- Sn2Ge6SeS7 [Cm]: rev-vdW-DF2 mean separation ⟨d⟩ between selenium and its 3 closest neighbors 2.591 Å, mean separation ⟨d⟩ between sulfur and its 3 closest neighbors 2.532 Å
- Ge4SSe3 [Pm]: rVV10 mean separation ⟨d⟩ between selenium and its 3 closest neighbors 2.623 Å
- In4Te2SeS [Pm]: PBE+D3(BJ) mean separation ⟨d⟩ between selenium and its 3 closest neighbors 2.670 Å, mean separation ⟨d⟩ between tellurium and its 3 closest neighbors 2.838 Å
- Bi4Se5Te [C2/m]: PBE+D3(BJ) mean separation ⟨d⟩ between selenium and its 3 closest neighbors 2.917 Å